DFT results

diamond (100) covered by ZrRu | r2SCAN meta-GGA | interface energy: 3.22 J/m²
germanium (100) covered by WIr | r2SCAN meta-GGA | interface energy: 1.07 J/m²
gallium nitride (0001) covered by titanium monoantimonide | r2SCAN meta-GGA | interface energy: 0.38 J/m²
AlGaN$_{2}$ (0001) covered by palladium ditelluride | r2SCAN meta-GGA | interface energy: 1.54 J/m²
ScSi on InAlP2(001) | r2SCAN meta-GGA | interface energy: -0.01 J/m²
Gd on ZnS(001) | r2SCAN meta-GGA | interface energy: -4.07 J/m²
InAlAs$_{2}$ (110) covered by tin | r2SCAN meta-GGA | interface energy: 0.44 J/m²
W2B on diamond(110) | r2SCAN meta-GGA | interface energy: 4.65 J/m²
Nb3In on H-terminated diamond(001) | r2SCAN meta-GGA | interface energy: 1.60 J/m²
silicon (110) covered by HfGe | r2SCAN meta-GGA | interface energy: 0.49 J/m²
BaGe on Si(110) | r2SCAN meta-GGA | interface energy: 0.54 J/m²
4H-SiC (000$\bar{1}$) covered by erbium | r2SCAN meta-GGA | interface energy: 0.91 J/m²
boron phosphide (001) covered by lanthanum | r2SCAN meta-GGA | interface energy: -1.56 J/m²
diamond (111) covered by HfSn | r2SCAN meta-GGA | interface energy: 2.73 J/m²
gallium arsenide (110) covered by lutetium | r2SCAN meta-GGA | interface energy: -2.81 J/m²
aluminum nitride (0001) covered by Nb$_{3}$Sb | r2SCAN meta-GGA | interface energy: 2.40 J/m²
AlGaSb$_{2}$ (110) covered by chromium diphosphide | r2SCAN meta-GGA | interface energy: 1.20 J/m²
SiGe (100) covered by CaSn$_{3}$ | r2SCAN meta-GGA | interface energy: 0.29 J/m²
silicon (111) covered by Zr$_{2}$Ag | r2SCAN meta-GGA | interface energy: -1.53 J/m²
zinc oxide (0001) covered by Mg$_{3}$La | r2SCAN meta-GGA | interface energy: -7.73 J/m²
Ga$_{2}$AsSb (001) covered by tetraberyllium boride | r2SCAN meta-GGA | interface energy: 1.28 J/m²
Au5Sn on O-terminated diamond(001) | r2SCAN meta-GGA | interface energy: -1.76 J/m²
SiGe (110) covered by tungsten monoboride | r2SCAN meta-GGA | interface energy: 1.64 J/m²
beryllium telluride (110) covered by Zr$_{2}$Cu | r2SCAN meta-GGA | interface energy: 0.18 J/m²
6H-SiC (0001) covered by Ru$_{2}$Si | r2SCAN meta-GGA | interface energy: 1.55 J/m²
β-Ga$_{2}$O$_{3}$ (001) covered by molybdenum | r2SCAN meta-GGA | interface energy: 2.15 J/m²
silicon (100) covered by dicopper antimonide | r2SCAN meta-GGA | interface energy: 0.73 J/m²
Mg2Cu on 4H-SiC(0001) | r2SCAN meta-GGA | interface energy: 1.31 J/m²
gallium nitride (10$\bar{1}$0) covered by PdGa | r2SCAN meta-GGA | interface energy: 1.64 J/m²
beryllium telluride (001) covered by molybdenum monoboride | r2SCAN meta-GGA | interface energy: 2.09 J/m²
silicon (100) covered by Sr$_{5}$Si$_{3}$, with Sn segregated at the interface | r2SCAN meta-GGA | interface energy: 0.04 J/m²
F-terminated diamond (100) covered by MoRh$_{3}$ | r2SCAN meta-GGA | interface energy: -1.48 J/m²